[vdW-DF3-opt1] ordered InSe0.5S0.5 (space group Pmn2_1, orthorhombic), (110)-oriented surface, 7.6 Å film: ionization energy = 5.81 eV
[DFT (r2SCAN)] In4NP3 (space group P3m1, trigonal), (11-20)-oriented surface, 10.0 Å film: surface energy = 0.47 J/m2
[PET-MAD-S 1.6+D3(BJ) (machine-learned potential)] Sn3SSe5 (space group P31m, trigonal): elastic constant C44 = 10.07 GPa, Poisson's ratio (Hill average) = 0.274
[DFT-PBEsol] TaPt, (110) film, about 9 Å thick ({11-22} on the underlying hexagonal axes): lattice constant a = 4.947 Å, lattice constant b = 14.10 Å, mean distance to the nearest neighbour = 2.665 Å, height between the outermost atoms = 8.070 Å
[hybrid DFT (HSE06)] Sc4TiIr5 (space group P4/mmm, tetragonal), (101)-oriented surface, 12.2 Å film (remark: doubtful: it includes the strain energy of another functional's geometry): surface energy = 2.53 J/m2
[r2SCAN+D3(BJ)] SrPtGa3 (space group C2/c, monoclinic): density of states within about 0.4 eV of the Fermi level = 0.308 states/eV per atom
[SevenNet-0 (machine-learned potential)] TaNb2Mo3 (space group Pmma): volume = 17.0 Å³/atom
[HLE16] MgCo2V2O8 (space group C2/m, monoclinic), point defect Ge(V), 1 in 4: net spin moment of the cell = 13 μB, largest spin moment on one atom = 2.692 μB
[SOGGA] Ir3Zn2 (space group R-3m, rhombohedral), (10-11)-oriented surface, 4.7 Å film: work function = 4.88 eV
[DFT (r2SCAN)] Cu2ZnGa2Se5 (space group Cm, monoclinic): energy of formation = -0.62 eV/atom
[DFT-PBEsol] CrSbSe (space group P2_13, cubic), (001)-oriented surface, 12.6 Å film: electron affinity = 4.60 eV
[hybrid DFT (HSE06)] InGa6AlP8 (space group P1, triclinic): calculated widest gap near the Fermi level = 1.287 eV, calculated gap between filled and empty levels = 1.287 eV
[hybrid DFT (HSE06)] Co2B (dicobalt boride) (space group I4/mmm, tetragonal): net moment = 0.71 μB/atom; vs experimental value: Co2B (Al2Cu type, I4/mcm): saturation moment per atom 0.507 μB (bulk magnetic measurements)
[B1WC] Mg3Zn5S7Se (space group P3m1), Cd substituting for Zn (site 5 of 5), 1 in 15: calculated widest gap near the Fermi level = 2.772 eV, calculated gap between filled and empty levels = 2.772 eV
[vdW-DF-cx] GeBi4STe6 (space group P-3m1, trigonal): calculated widest gap near the Fermi level = 0.418 eV, calculated gap between filled and empty levels = 0.418 eV
[DFT-PBEsol] Nb4GaC2P (space group P-6m2, hexagonal), point defect V(C)^{0}, 32-atom cell, from the pure elements: defect formation energy = 2.22 eV